First-principles data

PBEsol run on TiSiC2 (space group P3m1, No. 156), neutral Si antisite on the C site (next to 3 Si and 1 Ti), 36-atom cell, from the pure elements finished: formation energy E_f = 1.74 eV